Simulation summary

Calculations on SrZrO3 (110) (Pm-3m)/Sr2NBr (10-14) (R-3m) with r2SCAN+rVV10 with HSE06 band edges yield a VBO (SrZrO3 − Sr2NBr) of -2.85 eV and a CBO (SrZrO3 − Sr2NBr) of -0.878 eV.
With r2SCAN+rVV10 with HSE06 band edges, we obtain for P-3m1 Nd2O3(0001) on Fm-3m NaCl(100) (remark: 4f levels left out) a VBO (Nd2O3 − NaCl) of 1.08 eV and a CBO (Nd2O3 − NaCl) of -0.333 eV.